First-principles data

Task: estimate the HSE06 result for a neutral Sr interstitial in SrMg2Ti2O7 (space group Imm2) (24-atom cell) (remark: doubtful).
Answer: calculated maximum gap around the Fermi energy 3.182 eV, net magnetic moment of the simulation cell (spin only) 0.250 μ_B and max. atomic spin moment ms 0.191 μ_B